DFT results

Compound	Symmetry	Case	Theory	Remark	Result
monoclinic MnLi₂O₂F	No. 9	+2% biaxial strain in the (001) plane, other dimensions held	DFT-PBEsol	-	net magnetic moment 0.7 μB per atom
trigonal CdGe₂Te₃	No. 164	-	PW91	doubtful	density of states within about 0.2 eV of the Fermi level 0.098 states/eV per atom
orthorhombic ordered Cd₀.₅Zn₀.₅F₂	No. 65	-3% uniaxial strain along [100]	PET-OMAD-S+D3(BJ) (machine-learned potential)	-	energy relative to the unstrained cell 4.015 meV/atom; uniaxial stress, positive in tension -3.210 GPa
orthorhombic ordered TaW₁.₅Mo₀.₅N₃	No. 38	-	DFT-PBE	-	longest distance from N to its first shell of neighbours 2.239 Å
orthorhombic SnTiO₄	No. 30	-	DFT-PBE	-	lowest optical phonon at the zone centre (negative if imaginary) 143.0 cm⁻¹; mean electronic relative permittivity 5.591; long-wavelength refractive index (mean over directions) 2.365
tetragonal AgLiClBr	No. 123	-2.4% biaxial strain in the (100) plane	DFT-PBEsol	-	energy relative to the unstrained cell 4.658 meV/atom; mean in-plane stress, positive in tension -1.494 GPa
Zn3N2O8	P21/c	-	DFT-PBEsol	-	mean distance from the N site to its 4 nearest neighbours 1.382 Å
tetragonal Cr₂As	No. 129	+2% biaxial strain in the (001) plane, other dimensions held	DFT-PBE	doubtful	net magnetic moment 0.0 μB per atom
La2YAl3O9	Cmmm	+1.2% biaxial strain in the (001) plane	DFT-PBE	-	lattice constant a 5.412 Å; lattice constant b 16.22 Å; lattice constant c 3.746 Å; density 5.977 g/cm³; mean distance to the nearest neighbour 2.048 Å; shortest distance from La to its first shell of neighbours 2.681 Å
tetragonal ordered Mg₀.₂₅Zn₀.₇₅O	No. 121	-	PET-OMAD-S (machine-learned potential)	-	volume 12 Å³ per atom
trigonal ordered Mg₀.₅Zn₀.₅Te	No. 156	-	DFT (LDA)	-	mean electron effective mass 0.11 electron masses
orthorhombic AlPtRhFe	No. 47	-	DFT (r2SCAN)	-	net magnetic moment 1.0 μB per atom